First-principles data

Calculations on Mg4HgS2Te3 (Cm) with PBEsol yield a heat of formation of -0.84 eV per atom. Calculations on Sc2Zr2O7 (Fd-3m) with r2SCAN yield a heat of formation of -3.59 eV per atom. Calculations on GeSiCSn (Pmm2) with r2SCAN yield a heat of formation of 0.47 eV per atom. With MACE-MPA-0 (machine-learned potential), we obtain for ordered AlP0.2As0.8 (Imm2) a heat of formation of -0.51 eV per atom. Calculations on Y2Mg3Si2 (C2/m) with LDA (remark: doubtful: it includes the strain energy of another functional's geometry) yield a heat of formation of -0.49 eV per atom. With LDA, we obtain for NaAlAs (C2/m) (remark: doubtful: it includes the strain energy of another functional's geometry) a heat of formation of -0.41 eV per atom. Calculations on CrIr3 (Pm-3m) with PET-OMat-S (machine-learned potential) yield a heat of formation of -0.21 eV per atom. With r2SCAN+rVV10, we obtain for In2CuGeO5 (P3m1) a heat of formation of -1.19 eV per atom.